Calculated properties

[rev-vdW-DF2] Pt2GeSi (Pmc21, orthorhombic): volume = 16.2 Å³ per atom